Formula & Symmetry & Case & Theory & Remark & Result \\
\hline
TiIrRhPt & Pmmm & - & WC & - & DOS near EF (about ±0.4 eV) 0.566 states/eV per atom \\
dititanium nitride (Ti2N) & P-3m1 & on the lattice of Hf2N & PBEsol & doubtful: a control may not isolate what it is meant to, or may not be quite as described & bulk resistivity at room temperature 78.4 micro-ohm cm \\
CdTaN2 & I41/amd & - & PBEsol & - & lowest optical-branch frequency at the BZ center (negative for an imaginary mode) -85.21 1/cm \\
Ca5MgSe6 & Cm & - & PBEsol & - & electron effective mass 0.29 mₑ \\
tungsten ditelluride (WTe2) & R3m & - & HSE06 & - & calculated lowest direct band-gap energy E_dir 1.448 eV \\
WMoSn & I4/mmm & -1% biaxial strain in the (001) plane & r²SCAN & - & volume 18.5 Å3/atom \\
BeLiVO4 & I-4 & +2.25% biaxial strain in the (100) plane & PBEsol & - & lowest optical-branch frequency at the BZ center (negative for an imaginary mode) 211.1 1/cm; average high-frequency dielectric constant 3.495; n∞ (orientational average) 1.870 \\
TiAl5 & R-3c & - & r²SCAN & - & density ρ 3.172 g/cm3; average nearest-neighbor distance ⟨dNN⟩ 2.744 Å; a 4.980 Å; c lattice constant 26.73 Å; Ti-site bond length averaged over the 12 nearest neighbours 2.821 Å \\
LuSbS & I4/mmm & - & r²SCAN & - & volume 23.1 Å3/atom \\
SrTa2SO5 & Cm & - & HSE06 & doubtful & electron effective mass 1.78 mₑ \\
ScGaAl2N4 & Cmmm & -1.5% uniaxial strain along [100] & r²SCAN & - & volume 9.3 Å3/atom \\
zinc metagermanate (ZnGeO3) & Amm2 & +2% uniaxial strain along [010] & PBEsol & - & E_strained − E_unstrained 3.312 meV atom⁻¹; uniaxial tensile stress (negative in compression) 3.959 GPa \\